Y-Co-Au compound Y4CoAu3 (P4/mmm, tetragonal) / DFT (r2SCAN) / absorptive part of the interband relative permittivity at 3 eV: 8.9 / absorptive part of the interband relative permittivity at 5 eV: 7.9
BiZrO4 (bismuth zirconium oxide) (Cmmm, orthorhombic) / DFT (r2SCAN) / absorptive part of the interband relative permittivity at 3 eV: 2.3 / absorptive part of the interband relative permittivity at 5 eV: 1.4
LaNi2Ge (lanthanum nickel germanide) (P63/mmc, hexagonal) / DFT (r2SCAN) / absorptive part of the interband relative permittivity at 0.5 eV: 47 / absorptive part of the interband relative permittivity at 0.75 eV: 36 / absorptive part of the interband relative permittivity at 1 eV: 17 / absorptive part of the interband relative permittivity at 1.25 eV: 15 / absorptive part of the interband relative permittivity at 1.5 eV: 16 / absorptive part of the interband relative permittivity at 2 eV: 13
Ba-Ca-Pd-Sn compound Ba2CaPd4Sn3 (P-4m2, tetragonal) / DFT (r2SCAN) / absorptive part of the interband relative permittivity at 0.5 eV: 75 / absorptive part of the interband relative permittivity at 0.75 eV: 36 / absorptive part of the interband relative permittivity at 1 eV: 24 / absorptive part of the interband relative permittivity at 1.25 eV: 19 / absorptive part of the interband relative permittivity at 1.5 eV: 19 / absorptive part of the interband relative permittivity at 2 eV: 8.6
Sc-Pd-Zn compound Sc3Pd3Zn2 (P63/mcm, hexagonal) / DFT (r2SCAN) / absorptive part of the interband relative permittivity at 0.5 eV: 81 / absorptive part of the interband relative permittivity at 0.75 eV: 68 / absorptive part of the interband relative permittivity at 1 eV: 53 / absorptive part of the interband relative permittivity at 1.25 eV: 34 / absorptive part of the interband relative permittivity at 1.5 eV: 23 / absorptive part of the interband relative permittivity at 2 eV: 12
BaInGe2 (barium indium germanide) (Pnma, orthorhombic) / DFT (r2SCAN) / absorptive part of the interband relative permittivity at 3 eV: 16 / absorptive part of the interband relative permittivity at 5 eV: 5.9
AuY4TeS2 (P2/m, monoclinic) / DFT (r2SCAN) / absorptive part of the interband relative permittivity at 3 eV: 4.3 / absorptive part of the interband relative permittivity at 5 eV: 6.2
Ca-Zn-Sn compound Ca5Zn4Sn (P4/mmm, tetragonal) / DFT (r2SCAN) / absorptive part of the interband relative permittivity at 0.5 eV: 71 / absorptive part of the interband relative permittivity at 0.75 eV: 23 / absorptive part of the interband relative permittivity at 1 eV: 13 / absorptive part of the interband relative permittivity at 1.25 eV: 9.6 / absorptive part of the interband relative permittivity at 1.5 eV: 8.1 / absorptive part of the interband relative permittivity at 2 eV: 10
In3Sb2 (indium antimonide) (P-3m1, trigonal) / r²SCAN+rVV10 / absorptive part of the interband relative permittivity at 0.5 eV: 20 / absorptive part of the interband relative permittivity at 0.75 eV: 32 / absorptive part of the interband relative permittivity at 1 eV: 41 / absorptive part of the interband relative permittivity at 1.25 eV: 38 / absorptive part of the interband relative permittivity at 1.5 eV: 34 / absorptive part of the interband relative permittivity at 2 eV: 33
TaSe5 (Cmcm) / r²SCAN+rVV10 / absorptive part of the interband relative permittivity at 3 eV: 5.2 / absorptive part of the interband relative permittivity at 5 eV: 8.7
ScMgB4 (scandium magnesium boride) (Immm, orthorhombic) / DFT (r2SCAN) / absorptive part of the interband relative permittivity at 0.5 eV: 7.1 / absorptive part of the interband relative permittivity at 0.75 eV: 8.6 / absorptive part of the interband relative permittivity at 1 eV: 11 / absorptive part of the interband relative permittivity at 1.25 eV: 16 / absorptive part of the interband relative permittivity at 1.5 eV: 21 / absorptive part of the interband relative permittivity at 2 eV: 14
IrRhY2B2N2 (P-4m2, tetragonal) / DFT (r2SCAN) / absorptive part of the interband relative permittivity at 3 eV: 9.1 / absorptive part of the interband relative permittivity at 5 eV: 7.1